Simulation summary

* amorphous SiO2 with 1.4 free OH per nm², etch step (*O)SiF3 + HF(g) + NH3(g) → *OH + NH3(g) + SiF4(g) (HF breaking the last Si-O back bond, with NH3 as the proton's relay; once the site has reacted with 2 HF), at the Si that starts bonded to F at 1.56, F at 1.57, F at 1.58 and O at 1.59 Å, whose 1.59 Å bond breaks, 1.45 nm² cell: HSE06-D3(BJ)//r²SCAN+rVV10 (remark: one patch of a glass that a learned potential made; one site of one small amorphous model; the surface is metastable, as it has a lower form) calculated gap of the thin slab with its surface states (before the step) 7.06 eV, highest occupied level of the slab (before the step, relative to vacuum) -9.25 eV, lowest unoccupied level of the slab (before the step, relative to vacuum) -2.19 eV, calculated gap of the thin slab with its surface states (after the step, with any gaseous product gone) 7.05 eV, highest occupied level of the slab (after the step, with any gaseous product gone, relative to vacuum) -8.95 eV, lowest unoccupied level of the slab (after the step, with any gaseous product gone, relative to vacuum) -1.90 eV
* a-InGaO (In:Ga = 2:1), 48 In atoms, defect-free, quenched sample 7: DFT (r2SCAN) (remark: such values missed their lab check, which had only other elements; a learned potential made the glass) mean size of the quadrupole coupling C_Q of ¹¹⁵In (over all) 206 MHz, mean size of the quadrupole coupling C_Q of ¹¹⁵In (over the 13 bonded to 5 O) 200 MHz, mean size of the quadrupole coupling C_Q of ¹¹⁵In (over the 32 bonded to 6 O) 213 MHz
* CuCl bulk (F-43m), etch reaction CuCl(s) + 2 PEt3(g) → CuCl(PEt3)2(g): HSE06-D3(BJ)//r²SCAN+rVV10 (remark: only r2SCAN+rVV10 has a lab check's verdict) overall reaction energy per atom removed -0.81 eV
* gaseous Ni(CH3CH(CH3)O)(acac), acac: acetylacetonate: r²SCAN-D4//ωB97X-D3(BJ) (remark: the singlet is spin-contaminated, so the true gap may be twice this) energy of the singlet relative to the triplet 26.0 kJ/mol